When ZrSiO4 (zircon, I41/amd) is measured, the density is 4.6 g/cm³ (natural zircon sand grains). With PBE, we obtain for ZrSiO$_4$ (space group F$\bar{4}$3m) a calculated density of 2.136 g/cm³, a mean nearest-neighbor separation of 1.688 angstrom, an a of 8.291 angstrom and an average distance from the Zr site to its 4 nearest neighbors of 1.955 angstrom. Calculations on Ru$_2$AlO$_4$ (space group Fd$\bar{3}$m) with PBEsol yield a calculated density of 6.728 g/cm³, a mean nearest-neighbor separation of 1.876 angstrom, an a of 8.334 angstrom and an average distance from the Ru site to its 6 nearest neighbors of 2.092 angstrom.